We ran LDA (VWN) on ScInGaN₃ in No. 156 (+1.5% uniaxial strain along [0001], other dimensions held) and found that its calculated band gap is 1.33 eV.
We ran DFT (PBEsol) on Nb2VAl3 in C2/m and found that its bulk modulus is 154 GPa.
When Li₂CdSiS₂Te₂ in No. 42 is calculated with r2SCAN meta-GGA, the formation energy is -0.85 eV/atom.
When CoPtSi₄ in No. 123 (at 12 GPa) is calculated with r2SCAN meta-GGA, the resistivity from phonons at 300 K (in the basal plane) is 13.24 μΩ cm, the resistivity from phonons at 300 K (along c) is 16.04 μΩ cm, the electron-phonon coupling constant λ is 0.383 and the electrons' mean free path at 300 K is 11.83 nm.